Within r2SCAN+rVV10, methoxo(methyl)bis(methylcyclopentadienyl)hafnium adsorbed on a full inhibitor layer of (dimethylamino)trimethylsilane (bound by SiMe3(NMe2) + H* → SiC3H9* + C2H7N; 2.8 per nm²) on amorphous SiO2 with 4.1 OH per nm² (1.45 nm² cell) (remark: one patch of a glass that a learned potential made; the slab has a lower form) is found to have a minimum molecule–inhibitor H–H distance of 2.14 Å, a z(Hf, precursor) − z(top heavy atom, undisturbed layer) of 2.3 Å and a Q<sub>Bader</sub>(adsorbate) of 0.00 e.
A substitutional O dopant (O<sub>Si</sub>) in silicon-I was studied in HSE06, where its distance between O and its nearest neighbor Si in the 0 charge state equals 1.72 Å, its off-center displacement of O (charge state 0) equals 0.85 Å, its distance between O and its nearest neighbor Si in the -1 charge state equals 1.68 Å and its off-center displacement of O (charge state -1) equals 1.21 Å.